PBEsol+D3 predicts that orthorhombic ordered Cs0.25Rb0.25Li0.5Br (space group Imm2, no. 44) has a G_VRH of 6.47 GPa, a VRH-averaged elastic modulus E of 17.17 GPa, a highest Γ-point phonon frequency of the simulation cell of 393.6 cm^-1, a mixing enthalpy with respect to Immm RbLiBr2 and Immm CsLiBr2 of 2.303 meV atom⁻¹, a ν_VRH of 0.328 and a longitudinal sound velocity vl (polycrystalline) of 2.641 km s⁻¹.
rVV10 predicts that an isolated sheet of trigonal SiTe (space group P-3m1, no. 164) (2 ML) has a density of electronic states g(E) within roughly 0.2 eV on either side of the Fermi level of 0.172 states/eV per atom.